{"compound": "terbium orthoferrite", "space_group": "R3c, no. 161", "method": "a switching path (energies and Berry phases in r2SCAN)", "ideal switching field [MV/cm]": 6.5}
{"compound": "barium magnesium fluoride", "space_group": "Cmc21, no. 36", "method": "a switching path (energies and Berry phases in r2SCAN)", "ideal switching field [MV/cm]": 15.8}